DFT results

At the PBEsol on r2SCAN+rVV10 geometries level, a free film of brookite (Pbca) TiO2 (with water at a chemical potential of -1.0 eV from a free molecule's energy at 0 K, from bulk and surface energies alone) (remark: the same calculation in r2SCAN+rVV10 missed its lab check; probably wrong, as the bulk phases come out in the wrong order; rough under about 2 nm) shows a thickness above which it is more stable than the rutile (P42/mnm) phase (at that phase's density) of 1.3 nm.